Computed values

BaPbTi2O6 (space group P4/mmm), under biaxial strain of -2.25% in the (001) plane
functional: WC
remark: doubtful: it includes the strain energy of another functional's geometry
energy relative to the unstrained structure: 13.33 meV/atom

BiSbTe3, sheet, +1.5% biaxial strain in its plane
functional: PBEsol
average nearest-neighbor distance: 3.047 Å
height difference Δz between the highest and lowest atoms: 7.308 Å
minimum first-shell distance around Te: 2.997 Å
distance from tellurium to the furthest atom in its first coordination sphere: 3.229 Å

Ba2LaTaO6 (space group P4/mmm)
functional: AM05
formation energy per atom: -3.0 eV/atom

PdTiMoSe6, 2D form, +1.2% equibiaxial in-plane strain
functional: PBE
remark: doubtful
work function: 5.4 eV